We ran ωB97M-V//r2SCAN+rVV10 with a CCSD(T) cluster correction on the reaction O-H* + O-Si(SiCl3)Cl2* → (O)2Si(SiCl3)Cl* + HCl (later ligand exchange; following O-H* + Si2Cl6 → O-Si(SiCl3)Cl2* + HCl; the grafted Si is bonded to one O of the surface; SiCl3 = trichlorosilyl) on amorphous SiO2 with an areal OH density of 4.1 groups/nm² (1.45 nm² simulation cell) (remark: r2SCAN+rVV10 missed its lab check on barriers; may be largely strain; one patch of a glass that a learned potential made) and found that its activation barrier is 1.78 eV and its reverse barrier (from the adsorbed products) is 1.08 eV.
When the reaction SiH3Cl(g) → SiH2Cl* + H* (dissociative adsorption) at the two atoms of the upper terrace's last dimer (bare Si and bare Si) on adsorbate-free Si(001)-2×1 with SB steps in the rebonded configuration (4.73 nm² simulation cell) is calculated with RPBE//r2SCAN+rVV10 (remark: r2SCAN+rVV10 missed its lab check on barriers; the steps were kept buckled, though a level form with spins is lower in some methods), the activation barrier (from the adsorbed state) is 0.00 eV, the transition-state energy (relative to the separated reactants) is 0.13 eV, the reverse barrier is 1.74 eV and the overall barrier (largest rise from any state to a later one) is 0.13 eV.
We ran ωB97M-V//r2SCAN+rVV10 on the reaction N-H* + SiMe3(NMe2) → N-SiMe3* + HNMe2 (SiMe3(NMe2) = (dimethylamino)trimethylsilane) on (0001)-oriented β-Si3N4 surface exposing 6.0 Si-H sites/nm² and 6.0 NH sites/nm² (1.50 nm² periodic slab model) (remark: r2SCAN+rVV10 missed its lab check on barriers) and found that its activation barrier (from the adsorbed state) is 2.03 eV and its transition-state energy (relative to the separated reactants) is 1.37 eV.
We ran HSE06-D3(BJ)//r2SCAN+rVV10 on the etch step (*Si)GeH3 → *SiH + GeH2(g) (GeH2 leaving; once the site has reacted with 2 H2) on H-terminated Si0.5Ge0.5(100)-(2×1) with one H per dimer atom (cleaving the 1.53 and 2.39 Å bonds of the Ge initially bound to H (1.53, 1.53, 1.54 Å) and Si (2.39 Å), 1.22 nm² slab cell) (remark: r2SCAN+rVV10 missed its lab check on barriers; a lower path may exist; one random arrangement of the alloy; the products lie above the transition state; the saddle covers only part of the step) and found that its activation barrier is 1.38 eV and its overall barrier (largest rise from any state to a later one, desorption included) is 2.17 eV.